First-principles data

[(RPA+rSE)@PBEsol//r²SCAN+rVV10] germanium (100) surface, initially bare with p(2×2) buckled dimers, with 6.3 × 10¹⁴ H atoms/cm² adsorbed, reaction 1/2 H2(g) → H(surface), lateral cell area of 1.28 nm² (remark: r2SCAN+rVV10 missed its lab check on metals): mean ΔE_rxn from zero up to this coverage = -0.60 eV
[HSE06//r²SCAN+rVV10] originally adsorbate-free Si(111) in the (2×2) adatom/rest-atom reconstruction, with 3.9 H nm⁻² added by adsorption, reaction 1/2 H2(g) → H(surface), lateral cell area of 1.53 nm² (remark: r2SCAN+rVV10 missed its lab check on metals): mean ΔE_rxn from zero up to this coverage = -0.97 eV, average ΔE of reaction over the coverage range from 2.6 per nm² to the present coverage = -0.66 eV
[HSE06//r²SCAN+rVV10] hydroxylated anatase TiO2(001) at 4.7 terminal OH per 100 Å² after adsorbing 3.1 HF per 100 Å², reaction HF(g) → HF(surface, split or whole), lateral cell area of 1.28 nm² (remark: not checked against measurements): mean ΔE_rxn from zero up to this coverage = -1.03 eV, average ΔE of reaction over the coverage range from 1.6 per nm² to the present coverage = -1.12 eV
[r²SCAN+rVV10] initially bare Al(111), after adsorbing 3.6 H per nm², reaction 1/2 H2(g) → H(surface), 0.83 nm² cell (remark: this method missed its lab check): mean ΔE_rxn from zero up to this coverage = 0.22 eV, average ΔE of reaction over the coverage range from 1.2 per nm² to the present coverage = 0.24 eV
[HSE06//r²SCAN+rVV10] initially bare m-HfO2(-111) after substitution of 5.3 O/nm² by 2 F per O removed, reaction O(surface) + 2 HF(g) → 2 F(surface) + H2O(g), lateral cell area of 1.31 nm² (remark: not checked against measurements): mean ΔE_rxn from zero up to this coverage = -1.77 eV, average ΔE of reaction over the coverage range from 3.1 per nm² to the present coverage = -1.35 eV
[r²SCAN+rVV10] initially clean RuAl(110) after adsorption of 16.0 H atoms per nm², reaction 1/2 H2(g) → H(surface), lateral cell area of 1.00 nm² (remark: this method missed its lab check; r2SCAN+rVV10's magnetism here may be an artefact): mean ΔE_rxn from zero up to this coverage = -0.65 eV, average ΔE of reaction over the coverage range from 12.0 per nm² to the present coverage = -0.46 eV
[r²SCAN+rVV10] originally bare (10-10) face of wurtzite-type ZnO after uptake of 1.5 HF molecules per square nanometer, reaction HF(g) → HF(surface, split or whole), lateral cell area of 1.34 nm² (remark: not checked against measurements): mean ΔE_rxn from zero up to this coverage = -1.75 eV, average ΔE of reaction over the coverage range from 0.7 per nm² to the present coverage = -1.96 eV
[RPA@PBEsol//r²SCAN+rVV10] initially clean amorphous Al2O3 after adsorption of 14.4 HCl/nm², reaction HCl(g) → HCl(surface, split or whole), lateral cell area of 1.11 nm² (remark: not checked against measurements; a rebuilt layer, which a real surface needn't reach; one patch of a glass that a learned potential made): mean ΔE_rxn from zero up to this coverage = -0.67 eV
[RPA@PBEsol//r²SCAN+rVV10] AlN(0001) having three Al–NH2 and one Al–NH3 per four top-layer Al atoms, with 9.0 Al–NH2 per nm² then converted to Al–Br, reaction NH2(surface) + HBr(g) → Br(surface) + NH3(g), lateral cell area of 1.00 nm² (remark: not checked against measurements; a rebuilt layer, which a real surface needn't reach; the polar slab has an unscreened field): mean ΔE_rxn from zero up to this coverage = -0.42 eV
[rev-vdW-DF2//r²SCAN+rVV10] S-covered Mo(110) at a coverage of 7.2 S atoms/nm², starting from the clean surface, reaction H2S(g) → S(surface) + H2(g), lateral cell area of 0.84 nm² (remark: r2SCAN+rVV10 missed its lab check): mean ΔE_rxn from zero up to this coverage = -2.86 eV
[rev-vdW-DF2//r²SCAN+rVV10] Cl-covered Cu(111) at a coverage of 18.2 Cl atoms/nm², starting from the clean surface, reaction HCl(g) → Cl(surface) + 1/2 H2(g), lateral cell area of 0.66 nm² (remark: r2SCAN+rVV10 missed its lab check; a rebuilt layer, which a real surface needn't reach; r2SCAN+rVV10's magnetism here may be an artefact): mean ΔE_rxn from zero up to this coverage = -0.44 eV
[r²SCAN+rVV10] reconstructed bare β-Si3N4(0001) after substitution of F for N (2.0 N sites per nm², 3 F per site), reaction N(surface) + 3 HF(g) → 3 F(surface) + NH3(g), lateral cell area of 1.50 nm² (remark: not checked against measurements; a rebuilt layer, which a real surface needn't reach; its edge-sharing tetrahedra may be unusually reactive): mean ΔE_rxn from zero up to this coverage = -9.27 eV, average ΔE of reaction over the coverage range from 1.3 per nm² to the present coverage = -10.00 eV
[rev-vdW-DF2//r²SCAN+rVV10] amorphous InGaZnO4 with 6.0 oxygen atoms per nm² of its clean surface exchanged for bromine at 2 Br per O, reaction O(surface) + 2 HBr(g) → 2 Br(surface) + H2O(g), lateral cell area of 1.16 nm² (remark: not checked against measurements; a rebuilt layer, which a real surface needn't reach; one patch of a glass that a learned potential made): mean ΔE_rxn from zero up to this coverage = -2.14 eV, average ΔE of reaction over the coverage range from 3.4 per nm² to the present coverage = -1.61 eV
[r²SCAN+rVV10] hydroxylated rutile SnO2(110), with 4.7 terminal OH and 4.7 bridging OH per nm², after replacing 7.0 OH per nm² by F, reaction OH(surface) + 1/2 F2(g) → F(surface) + 1/2 O2(g) + 1/2 H2(g), lateral cell area of 1.29 nm² (remark: not checked against measurements; sensitive to the slab's thickness): mean ΔE_rxn from zero up to this coverage = -0.42 eV
[r²SCAN+rVV10] initially clean NiAl(110) after adsorption of 13.0 Cl atoms per nm², reaction HCl(g) → Cl(surface) + 1/2 H2(g), lateral cell area of 0.92 nm² (remark: this method missed its lab check; a rebuilt layer, which a real surface needn't reach): mean ΔE_rxn from zero up to this coverage = -1.10 eV
[rev-vdW-DF2//r²SCAN+rVV10] restructured a-SiO2 terminated by free OH after adsorption of 2.8 HF molecules per nm², reaction HF(g) → HF(surface, split or whole), lateral cell area of 1.45 nm² (remark: not checked against measurements; a rebuilt layer, which a real surface needn't reach; its edge-sharing tetrahedra may be unusually reactive; one patch of a glass that a learned potential made): mean ΔE_rxn from zero up to this coverage = -1.57 eV, average ΔE of reaction over the coverage range from 1.4 per nm² to the present coverage = -1.28 eV
[HSE06//r²SCAN+rVV10] F-doped monolayer MoS2, F substituting for S at 5.7 nm⁻², reaction S(surface) + 1/2 F2(g) → F(surface) + 1/2 S2(g), lateral cell area of 1.40 nm² (remark: not checked against measurements; a rebuilt layer, which a real surface needn't reach): mean ΔE_rxn from zero up to this coverage = -0.29 eV
[RPBE//r²SCAN+rVV10] restructured hydroxylated hexagonal La2O3(0001) carrying OH, following ligand exchange of 2.5 OH nm⁻² for F, reaction OH(surface) + 1/2 F2(g) → F(surface) + 1/2 O2(g) + 1/2 H2(g), lateral cell area of 1.20 nm² (remark: not checked against measurements): mean ΔE_rxn from zero up to this coverage = -1.28 eV
[RPBE//r²SCAN+rVV10] N-covered Ru(0001) at a coverage of 15.9 N atoms/nm², starting from the clean surface, reaction N(g) → N(surface), lateral cell area of 0.76 nm² (remark: r2SCAN+rVV10 missed its lab check; a rebuilt layer, which a real surface needn't reach): mean ΔE_rxn from zero up to this coverage = -4.66 eV
[RPBE//r²SCAN+rVV10] initially bare Pt(111), after adsorbing 7.5 O per nm², reaction H2O(g) → O(surface) + H2(g), 0.80 nm² cell (remark: r2SCAN+rVV10 missed its lab check; a rebuilt layer, which a real surface needn't reach; r2SCAN+rVV10's magnetism here may be an artefact): mean ΔE_rxn from zero up to this coverage = 1.75 eV
[RPBE//r²SCAN+rVV10] initially clean TiN(100) after adsorption of 2.8 H atoms per nm², reaction 1/2 H2(g) → H(surface), lateral cell area of 0.71 nm² (remark: not checked against measurements): mean ΔE_rxn from zero up to this coverage = 0.38 eV, average ΔE of reaction over the coverage range from 1.4 per nm² to the present coverage = 0.44 eV
[rev-vdW-DF2//r²SCAN+rVV10] β-Ga2O3(010) prehydroxylated to 5.8 terminal and 5.8 bridging OH per nm² and then modified by exchanging 11.6 OH per nm² for Cl, reaction OH(surface) + 1/2 Cl2(g) → Cl(surface) + 1/2 O2(g) + 1/2 H2(g), lateral cell area of 1.37 nm² (remark: not checked against measurements; a rebuilt layer, which a real surface needn't reach): mean ΔE_rxn from zero up to this coverage = 1.53 eV